With r2SCAN with independent particles and HSE06's gap, where absorption reaches 1 per μm, we obtain for Fe2CoAs2P4 (space group P2_1/c) (gap: HSE06, wavelength: 248, thickness: 500) (remark: by direct transitions alone, 0.43 eV above the indirect gap) an E(α = 1 μm⁻¹) of 1.45 eV.
Calculations on Sc10MoN11 (space group C2/m) with DFT-PBEsol yield a cell volume per atom of 10.9 Å^3/atom.
With DFT-r2SCAN, we obtain for Ni2RhIr2 (space group Immm) an avg. imaginary dielectric constant from band-to-band transitions (800–2500 nm) of 95.9, a mean absorption cross section per unit volume of a small sphere in water at wavelengths from 700 to 1350 nm of 2.0 μm² per μm³ and a mean absorption cross section per unit volume of a small sphere in water at wavelengths from 400 to 700 nm of 8.1 μm² per μm³.
With TASK, we obtain for SrSc2O4 (space group Cmcm) a calculated offset of the lowest direct gap above the band gap from the TASK meta-GGA of 0.08 eV.
With DFT-r2SCAN, we obtain for Bi4As4O11S (space group Pc) an electronic part of the relative permittivity at the r²SCAN level of 5.41.
Calculations on Li2WSe4 (space group I-4) with DFT-r2SCAN yield an electronic part of the relative permittivity at the r²SCAN level of 5.46.
Calculations on HfVSi (space group P4/nmm) with DFT-r2SCAN yield a G-modulus of 80 GPa and a modulus of elasticity of 207 GPa.
With DFT-r2SCAN, we obtain for NiMn3N4(310) surface (space group Pm-3m) a surface energy of 1.37 J/m^2.